DFT results

Crystal; Case; Method; Remark; E_a from the adsorbed reactant [eV]
reaction Ru(dmbd)(CO)3* → Ru(CO)3* + dmbd* on Ru(0001) precovered with 7.5 H per nm²; 1.59 nm² cell, dmbd: 2,3-dimethylbutadiene; rev-vdW-DF2; "this method missed its lab check on clean surfaces' barriers; a ligand is bound by another atom than usual; DFT didn't follow the whole path"; 1.35
reaction Mo(acac)* → Mo(CH3C(O)CC(CH3)O)* + H* on Mo(110); acac: acetylacetonate; rev-vdW-DF2; this method missed its lab check; 0.57